According to r2SCAN+D4, a neutral strontium vacancy in AuSrAs (P6$_3$/mmc, hexagonal) (24-atom cell, from the pure elements) (remark: doubtful) has a formation energy of 4.18 eV.